Compound & Case & Functional & Remark & Harmonic O-H stretch wavenumber [cm-1] & O-H bond length [Å] & Bader charge of H [e] \\
\hline
H_i defect in amorphous In-W oxide, cation ratio In:W = 5:1 & charge +1, as a hydroxyl whose O is bonded to In at 2.15 Å, In at 2.18 Å, In at 2.56 Å, with the next O 1.96 Å from H & DFT-r2SCAN & a learned potential made the glass; this method's wavenumbers just missed their lab check & 3533 & 0.977 & 0.62 \\